Computed values

Within optB88-vdW, RuCoSi2(1 0 0) surface (#4) (film thickness 4.6 Å) is found to have a work function of 4.67 eV.

Indium incorporated on the platinum sublattice in a sheet of PtTe2 (8.33% In-doped) was studied in DFT (PBE), where its work function equals 4.83 eV.

Within DFT-LDA, rhenium incorporated on the molybdenum sublattice in a sheet of MoTe2 (25% Re-doped) is found to have a work function of 4.31 eV.

GaNbSi2(0 0 1) surface (#4) (film thickness 15.0 Å) was studied in DFT (PBEsol), where its work function equals 4.50 eV.

Within DFT (PBE), a slab model of the (111) surface of K (t ≈ 12 Å, outermost K atoms replaced with Cs) is found to have a work function of 1.82 eV.

A (001) film of Ir (about 10 Å thick, with Pt for the outermost Ir) was studied in vdW-DF, where its work function equals 5.42 eV.

rock salt GaN(0 0 1) surface (#225) (film thickness 10.6 Å) was studied in DFT (PBEsol), where its work function equals 4.74 eV. When GaN (P63mc) is measured, the work function is 4.1 eV.

The (100) surface of LaSi (Cmcm) (6.9 Å film) was studied in r2SCAN meta-GGA, where its work function equals 3.51 eV.

The (100) surface of AgCuIn4 (I422) (10.3 Å film) was studied in PBE+D3(BJ), where its work function equals 3.84 eV.

Within r2SCAN meta-GGA, the (0001) surface of C40 CrSi2 (P6222) (10.6 Å film) (remark: doubtful) is found to have a work function of 4.22 eV. Measurements on CrSi2 (P6222) find a work function of 3.7 eV.

Ti2Pd3(0 0 1) surface (#63) (film thickness 9.3 Å) was studied in r2SCAN meta-GGA, where its work function equals 4.37 eV.

Within DFT (PBEsol), CoNiGeSi(0 1 0) surface (#31) (film thickness 16.0 Å) is found to have a work function of 4.76 eV.

The (001) surface of Ca2Sn (Pnma) (4.8 Å film) was studied in r2SCAN meta-GGA, where its work function equals 2.45 eV.

The (100) surface of Ru3Ir (Imm2) (6.7 Å film) was studied in DFT (PBEsol), where its work function equals 4.64 eV.

Tin incorporated on the antimony sublattice in a sheet of BiSbTe3 (1/4 substitution) was studied in PBE+rVV10L, where its work function equals 4.94 eV.

Within PBE+D3(BJ), a two-dimensional (2D) nanosheet of Zr2SSe2Te (#6) (layer count 2) (remark: doubtful) is found to have a work function of 5.07 eV.

Within DFT (PBE), ScAg2Al(1 1 0) surface (#225) (film thickness 6.9 Å) is found to have a work function of 3.60 eV.

LiBaBi(11-20) surface (#187) (film thickness 7.3 Å) was studied in DFT (PBEsol), where its work function equals 3.21 eV.

A two-dimensional (2D) nanosheet of 3R-NbS2 (layer count 3) was studied in rev-vdW-DF2, where its work function equals 6.34 eV.

CoNiCu(1 0 0) surface (#12) (film thickness 6.1 Å) was studied in DFT (PBEsol), where its work function equals 5.25 eV.

TaNbCN(11-20) surface (#166) (film thickness 4.7 Å) was studied in r2SCAN meta-GGA, where its work function equals 4.06 eV.

Within DFT (PBEsol), a slab model of the (11-20) surface of TaNbC (t ≈ 9 Å, outermost Ta atoms replaced with W) is found to have a work function of 3.81 eV.

CaAg4Bi2(10-10) surface (#166) (film thickness 7.0 Å) was studied in DFT (PBE), where its work function equals 3.90 eV.

The (110) surface of rock-salt LaSe (Fm-3m) (8.5 Å film) was studied in DFT-LDA, where its work function equals 2.80 eV.

Within DFT (PBEsol), Co3Al4(0 0 1) surface (#12) (film thickness 13.5 Å) (remark: doubtful: the run may have ended in a false, metastable or unconverged electronic or spin state) is found to have a work function of 4.42 eV.

Within DFT (PBEsol), the (11-20) surface of TiCrCN (R3m) (4.4 Å film) (remark: not the ground state) is found to have a work function of 4.17 eV.

Within DFT (PBE), the (100) surface of PtCuAl4 (I422) (12.2 Å film) is found to have a work function of 4.27 eV.

The (110) surface of ScHfCu2 (P4/mmm) (4.5 Å film) was studied in DFT (PBE), where its work function equals 3.64 eV.

Within rSCAN, the (11-20) surface of B2AsSb (R3m) (5.3 Å film) is found to have a work function of 5.55 eV.

The (100) surface of MgCuP (Pnma) (6.5 Å film) was studied in DFT (PBEsol), where its work function equals 2.93 eV.

A slab model of the (10-10) surface of FeSe (thickness t ≈ 10 Å) was studied in DFT (PBEsol), where its work function equals 4.96 eV.

fcc Cu(1 1 0) surface (film thickness 8.9 Å) was studied in PBEsol+D3(BJ), where its work function equals 4.46 eV. Experiment gives it a work function of 4.7 eV (fcc, (110) face).